Calculated properties

| Compound | Space group | System | observed | Method | Remark | Result |
|---|---|---|---|---|---|---|
| FeNiSb4 | P2/m | - | - | r²SCAN+DMFT at 600 K with a fixed double counting, paramagnetic | - | paramagnet's gap by DMFT 0.0 eV; largest instantaneous local moment along one axis by DMFT 1.74 μB; paramagnet's largest lasting local moment along one axis by DMFT 0.68 μB |
| Ti5Te8 | C2/m | - | - | PBEsol+DMFT at 600 K with a fixed double counting, paramagnetic | - | paramagnet's gap by DMFT 0.0 eV; mass enhancement by DMFT 1.42; electronic heat capacity coefficient γ by DMFT, per formula unit 41.5 mJ/(mol K²); largest instantaneous local moment along one axis by DMFT 1.64 μB; paramagnet's largest lasting local moment along one axis by DMFT 0.44 μB |
| Nb3Co4B7 | Cmcm | - | - | PBEsol+DMFT at 600 K with a fixed double counting, paramagnetic | - | paramagnet's gap by DMFT 0.0 eV; mass enhancement by DMFT 1.27; electronic heat capacity coefficient γ by DMFT, per formula unit 27.1 mJ/(mol K²); instantaneous local moment by DMFT 1.68 μB; lasting local moment by DMFT 0.20 μB |
| FeRh4Al5 | P4/mmm | - | - | PBEsol+DMFT at 600 K with a fixed double counting, paramagnetic | - | paramagnet's gap by DMFT 0.0 eV; mass enhancement by DMFT 1.34; electronic heat capacity coefficient γ by DMFT, per formula unit 9.4 mJ/(mol K²); largest instantaneous local moment along one axis by DMFT 1.66 μB; lasting local moment by DMFT 0.37 μB |
| Heusler Co2TiAl | - | - | - | PBEsol+DMFT at 600 K with a fixed double counting, paramagnetic | - | paramagnet's gap by DMFT 0.0 eV; mass enhancement by DMFT 1.70; electronic heat capacity coefficient γ by DMFT, per formula unit 19.5 mJ/(mol K²); largest instantaneous local moment along one axis by DMFT 1.58 μB; paramagnet's largest lasting local moment along one axis by DMFT 0.40 μB |
| Nb4GaC2 | Cmcm | - | - | PBEsol+DMFT at 600 K with a fixed double counting, paramagnetic | - | paramagnet's gap by DMFT 0.0 eV; mass enhancement by DMFT 1.08; electronic heat capacity coefficient γ by DMFT, per formula unit 8.1 mJ/(mol K²); largest instantaneous local moment along one axis by DMFT 1.69 μB; paramagnet's largest lasting local moment along one axis by DMFT 0.09 μB |
| D03 triiron silicide | - | double counting: fixed, kelvin: 600 | Fe3Si (Fm-3m): band gap 0 eV (metallic, no gap) | PBEsol+DMFT at 600 K with a fixed double counting, paramagnetic | - | paramagnet's gap by DMFT 0.0 eV; paramagnet's largest lasting local moment along one axis by DMFT 2.40 μB; largest instantaneous local moment along one axis by DMFT 2.62 μB |
| γ-TiAl | P4/mmm | - | TiAl (phase not stated): band gap 0 eV (metallic, no gap) | PBEsol+DMFT at 600 K with a fixed double counting, paramagnetic | - | paramagnet's gap by DMFT 0.0 eV; mass enhancement by DMFT 1.32; electronic heat capacity coefficient γ by DMFT, per formula unit 6.0 mJ/(mol K²); largest instantaneous local moment along one axis by DMFT 1.66 μB; paramagnet's largest lasting local moment along one axis by DMFT 0.32 μB |
| Co21Sn2B6 | Fm-3m | - | - | PBEsol+DMFT at 600 K with a fixed double counting, paramagnetic | - | paramagnet's gap by DMFT 0.0 eV; mass enhancement by DMFT 1.79; electronic heat capacity coefficient γ by DMFT, per formula unit 267.6 mJ/(mol K²); largest instantaneous local moment along one axis by DMFT 1.65 μB; paramagnet's largest lasting local moment along one axis by DMFT 0.74 μB |
| Hf4TiC5 | I4/m | - | - | PBEsol+DMFT at 600 K with a fixed double counting, paramagnetic | - | paramagnet's gap by DMFT 0.0 eV; mass enhancement by DMFT 1.01; electronic heat capacity coefficient γ by DMFT, per formula unit 3.2 mJ/(mol K²); largest instantaneous local moment along one axis by DMFT 1.48 μB; paramagnet's largest lasting local moment along one axis by DMFT 0.00 μB |
| Fe6Ge2B | P-62m | - | - | r²SCAN+DMFT at 600 K with a fixed double counting, paramagnetic | - | paramagnet's gap by DMFT 0.0 eV; largest instantaneous local moment along one axis by DMFT 2.22 μB; paramagnet's largest lasting local moment along one axis by DMFT 1.64 μB |
| Dy4NiIn | F-43m | - | - | PBEsol+DMFT at 600 K with a fixed double counting, paramagnetic | 4f levels left out; 4f moments left out | paramagnet's gap by DMFT 0.0 eV; mass enhancement by DMFT 1.03; electronic heat capacity coefficient γ by DMFT, per formula unit 14.2 mJ/(mol K²); largest instantaneous local moment along one axis by DMFT 1.02 μB; paramagnet's largest lasting local moment along one axis by DMFT 0.02 μB |